With HSE06, we obtain for Ba₃CaHf₂O₈ in No. 164 a density of 6.186 g/cm³, a mean distance to the nearest neighbour of 2.093 Å, a lattice constant a of 6.146 Å, a lattice constant c of 7.690 Å and a mean distance from the Hf site to its 4 nearest neighbours of 1.932 Å.
Calculations on PbCa₃S₄ in No. 65 with HSE06 yield a density of 3.914 g/cm³, a mean distance to the nearest neighbour of 2.863 Å, a lattice constant a of 8.193 Å, a lattice constant b of 11.57 Å, a lattice constant c of 4.080 Å and a mean distance from the Pb site to its 6 nearest neighbours of 2.948 Å.
With r²SCAN, we obtain for MgAs₂ in No. 64 a density of 4.457 g/cm³, a mean distance to the nearest neighbour of 2.535 Å, a lattice constant a of 7.907 Å, a lattice constant b of 8.604 Å, a lattice constant c of 11.44 Å and a mean distance from the As site to its 2 nearest neighbours of 2.430 Å.
Calculations on Rh₄AuMg₃ in No. 65 with r²SCAN yield a density of 9.462 g/cm³ and a mean distance to the nearest neighbour of 2.667 Å.
Calculations on Y₂Sc₂InN₅ in No. 12 with r²SCAN yield a density of 5.780 g/cm³, a mean distance to the nearest neighbour of 2.295 Å, a lattice constant a of 5.760 Å, a lattice constant b of 16.69 Å, a lattice constant c of 5.755 Å and a β of the conventional cell of 109.9 °.
With r²SCAN, we obtain for V₃WCN₂ in No. 44 a density of 8.968 g/cm³, a mean distance to the nearest neighbour of 2.034 Å, a lattice constant a of 4.101 Å, a lattice constant b of 4.144 Å, a lattice constant c of 8.209 Å and a mean distance from the V site to its first shell of neighbours of 2.053 Å.
With r²SCAN, we obtain for spinel CuRh₂Se₄ (biaxially strained by -0.75% in the (100) plane) a density of 7.141 g/cm³, a mean distance to the nearest neighbour of 2.413 Å, a shortest distance from Rh to its first shell of neighbours of 2.481 Å, a longest distance from Rh to its first shell of neighbours of 2.486 Å and a strain normal to the (100) plane of 0.957 %.
Calculations on Ge₂S₃ in No. 148 with rev-vdW-DF2 yield a density of 3.889 g/cm³, a mean distance to the nearest neighbour of 2.437 Å, a lattice constant a of 6.200 Å, a lattice constant c of 18.58 Å and a mean distance from the S site to its 3 nearest neighbours of 2.457 Å.
Calculations on Li₃Y₃Pd₂PtSi₃ in No. 8 (Cm site ordering) with PBEsol yield a density of 6.651 g/cm³, a mean distance to the nearest neighbour of 2.742 Å, a lattice constant a of 7.810 Å, a lattice constant b of 13.52 Å, a lattice constant c of 7.818 Å and a β of the conventional cell of 109.4 °.
With PBEsol, we obtain for SrNb₂O₅ in No. 65 a density of 5.993 g/cm³, a mean distance to the nearest neighbour of 2.093 Å, a lattice constant a of 4.092 Å, a lattice constant b of 12.14 Å, a lattice constant c of 3.942 Å and a mean distance from the Nb site to its first shell of neighbours of 1.974 Å.
Calculations on W₃TaS₆Se₂ in No. 156 with rVV10 yield a density of 7.636 g/cm³, a mean distance to the nearest neighbour of 2.478 Å, a lattice constant a of 3.284 Å, a lattice constant c of 25.21 Å and a mean distance from the Ta site to its 6 nearest neighbours of 2.535 Å.
With r²SCAN, we obtain for Cu4ZrSnSe6 in Cm a density of 5.584 g/cm³, a mean distance to the nearest neighbour of 2.435 Å, a lattice constant a of 7.022 Å, a lattice constant b of 11.95 Å, a lattice constant c of 6.995 Å and a β of the conventional cell of 108.0 °.
Calculations on Tl₂SbBi in No. 216 with r²SCAN yield a density of 7.803 g/cm³, a mean distance to the nearest neighbour of 2.928 Å and a lattice constant a of 13.61 Å.
With r²SCAN, we obtain for HfSiO₄ in No. 216 (under uniaxial strain of +2.4% in the [110] direction) a density of 3.250 g/cm³, a mean distance to the nearest neighbour of 1.672 Å, a shortest distance from Hf to its first shell of neighbours of 1.927 Å, a longest distance from Hf to its first shell of neighbours of 1.941 Å and a mean transverse strain of -0.986 %. In experiments on unstrained HfSiO4 (tetragonal, I41/amd), the density is 7 g/cm³ (298 K).
With HSE06+D3, we obtain for Y2H2BrI3 in P-3m1 (P-3m1 order with 20% unlike pairs) a density of 5.123 g/cm³, a mean distance to the nearest neighbour of 2.664 Å, a lattice constant a of 3.937 Å and a lattice constant c of 30.92 Å.
With r²SCAN, we obtain for YTiAu₆ in No. 1 (P1-ordered, unlike-pair fraction 50%) a density of 14.90 g/cm³, a mean distance to the nearest neighbour of 2.824 Å, a lattice constant a of 6.937 Å, a lattice constant b of 7.773 Å and a lattice constant c of 9.272 Å.